Computed values

* amorphous 87SiO₂·9.3CaO·3.6B₂O₃: r²SCAN with HSE06's shift (remark: a learned potential made the glass) computed optical gap E_opt from Tauc extrapolation 7.381 eV, optical constant n at 633 nm 1.484
* amorphous 71.2TiO₂·14.1Nb₂O₅·8.6Bi₂O₃·6.1SiO₂: r²SCAN with HSE06's shift (remark: a learned potential made the glass) computed optical gap E_opt from Tauc extrapolation 3.875 eV, optical constant n at 633 nm 2.334
* amorphous 59.5Al₂O₃·19.8SiO₂·14.9HfO₂·5.8Ta₂O₅: r²SCAN with HSE06's shift (remark: a learned potential made the glass) computed optical gap E_opt from Tauc extrapolation 5.434 eV, optical constant n at 633 nm 1.732
* amorphous 86.9Ta₂O₅·13.1GeO₂: r²SCAN with HSE06's shift (remark: a learned potential made the glass) computed optical gap E_opt from Tauc extrapolation 4.652 eV, optical constant n at 633 nm 2.092
* amorphous 62SiO₂·21ZrO₂·12CaO·5ZnO: r²SCAN with HSE06's shift (remark: a learned potential made the glass) computed optical gap E_opt from Tauc extrapolation 5.865 eV, optical constant n at 633 nm 1.703
* amorphous 57HfO₂·24SiO₂·19MgO: r²SCAN with HSE06's shift (remark: a learned potential made the glass) computed optical gap E_opt from Tauc extrapolation 5.761 eV, optical constant n at 633 nm 1.889
* amorphous 33.8Al₂O₃·27.9HfO₂·13.2La₂O₃·25ZrO₂: r²SCAN with HSE06's shift (remark: a learned potential made the glass) computed optical gap E_opt from Tauc extrapolation 5.622 eV, optical constant n at 633 nm 1.933
* amorphous Si₀.₇₂Y₀.₂₈O₀.₆₇₄N₀.₇₉₁: r²SCAN with HSE06's shift (remark: a learned potential made the glass) computed optical gap E_opt from Tauc extrapolation 4.424 eV, optical constant n at 633 nm 1.966